Calculated properties

Task: estimate the HSE03 result for Fe2MnSi3 (Cmmm).
Answer: average DOS within approximately ±0.2 eV of the Fermi level 0.382 states/eV per atom, degree of spin polarisation around E_F 5.56 % and maximum local spin moment 3.120 μ_B

Q: What does HSE06 give for ordered Ba0.5Ca0.5Cu2Si2 (Cmmm) (on the lattice of BaCaAu4Si4)?
A: The average DOS within approximately ±0.2 eV of the Fermi level is 0.307 states/eV per atom.

Q: What does LAK give for Ni2CuAl (P4/mmm)?
A: The average DOS within approximately ±0.2 eV of the Fermi level is 0.269 states/eV per atom.

Q: What does HISS give for In2NiPd3 (P-3m1) (on the lattice of NiCu3In2)?
A: The average DOS within approximately ±0.2 eV of the Fermi level is 0.279 states/eV per atom.

Q: What does MGGAC give for Ag2Au3 (C2/m) (+1.2% biaxial strain in the (001) plane)?
A: The average DOS within approximately ±0.2 eV of the Fermi level is 0.247 states/eV per atom.

Task: estimate the MS2 result for LiRhGa2 (Fm-3m).
Answer: average DOS within approximately ±0.2 eV of the Fermi level 0.361 states/eV per atom and Fermi velocity averaged over the Fermi surface 8.647 10⁵ m/s

Task: estimate the PBEsol+SOC result for GaPW2 (P4mm).
Answer: average DOS within approximately ±0.2 eV of the Fermi level 0.261 states/eV per atom and Fermi velocity averaged over the Fermi surface 3.563 10⁵ m/s

Q: What does PBEsol give for BaMgCu (P4/nmm)?
A: The average DOS within approximately ±0.2 eV of the Fermi level is 0.749 states/eV per atom, the Hill shear modulus is 11.19 GPa, the E_Hill is 28.08 GPa, the single-crystal elastic constant C11 is 43.93 GPa, the single-crystal elastic constant C12 is 15.95 GPa and the single-crystal elastic constant C13 is 14.28 GPa.